| Formula | Symmetry | Theory | Remark | Result |
|---|---|---|---|---|
| AlInP2 | No. 115 | PBE | - | density ρ 3.614 g/cc; mean nearest-neighbor separation 2.442 Å; In–neighbour distance averaged over the 4 closest atoms 2.554 Å; Al–neighbour distance averaged over the 4 closest atoms 2.405 Å |
| Ba2SnPbO6 | I4/m | PBEsol | - | density ρ 7.794 g/cc; mean nearest-neighbor separation 2.215 Å; lattice constant a 5.904 Å; unit-cell parameter c 8.516 Å; Pb–neighbour distance averaged over the 6 closest atoms 2.171 Å; Sn–neighbour distance averaged over the 6 closest atoms 2.072 Å |
| K4Na4O2I3Cl | No. 38 | r²SCAN | - | density ρ 2.774 g/cc; mean nearest-neighbor separation 2.559 Å; lattice constant a 7.423 Å; lattice parameter b 7.411 Å; unit-cell parameter c 15.16 Å; ⟨dNN⟩ for I 3.028 Å |
| Mo2CuNiAl8 | No. 123 | PBEsol | - | density ρ 4.280 g/cc; mean nearest-neighbor separation 2.540 Å; lattice constant a 6.104 Å; unit-cell parameter c 5.519 Å; Cu–neighbour distance averaged over the 10 closest atoms 2.627 Å; Ni–neighbour distance averaged over the 10 closest atoms 2.575 Å |
| PtPdRu2Ni2Si3 | No. 38 | PBEsol | - | density ρ 10.28 g/cc; mean nearest-neighbor separation 2.308 Å; lattice constant a 3.711 Å; lattice parameter b 10.27 Å; unit-cell parameter c 5.982 Å; Pd–neighbour distance averaged over the 11 closest atoms 2.690 Å |
| ZnCuAl4O8 | No. 216 | PBEsol | - | density ρ 4.569 g/cc; mean nearest-neighbor separation 1.921 Å; lattice constant a 8.095 Å; Cu–neighbour distance averaged over the 4 closest atoms 1.951 Å; Zn–neighbour distance averaged over the 4 closest atoms 1.948 Å |
| RuIr2NiSi8 | No. 47 | PBEsol | - | density ρ 7.318 g/cc; mean nearest-neighbor separation 2.383 Å; lattice constant a 3.904 Å; lattice parameter b 5.673 Å; unit-cell parameter c 7.879 Å; Ir–neighbour distance averaged over the 8 closest atoms 2.456 Å |
| InAlO3 | No. 161 | PBEsol | - | density ρ 6.171 g/cc; mean nearest-neighbor separation 1.935 Å; lattice constant a 5.151 Å; unit-cell parameter c 13.34 Å; Al–neighbour distance averaged over the 6 closest atoms 1.939 Å |
| LaYAl2O6 | No. 155 | LDA | - | density ρ 6.144 g/cc; mean nearest-neighbor separation 1.968 Å; lattice constant a 5.268 Å; unit-cell parameter c 12.74 Å; La–neighbour distance averaged over the 12 closest atoms 2.636 Å; Y–neighbour distance averaged over the 12 closest atoms 2.629 Å |
| CaPbZr2O6 | No. 25 | PBEsol | doubtful | density ρ 6.146 g/cc; unit-cell parameter c 4.289 Å |
| YScAl3N5 | No. 8 | PBEsol | - | density ρ 4.553 g/cc; mean nearest-neighbor separation 2.018 Å; lattice constant a 9.480 Å; lattice parameter b 4.441 Å; unit-cell parameter c 6.685 Å; lattice angle β of the conventional cell 132.4 degrees |
| Al6PSb5 | No. 6 | r²SCAN | - | density ρ 3.982 g/cc; mean nearest-neighbor separation 2.573 Å; lattice constant a 7.424 Å; lattice parameter b 4.289 Å; unit-cell parameter c 10.50 Å; lattice angle β of the conventional cell 90.04 degrees |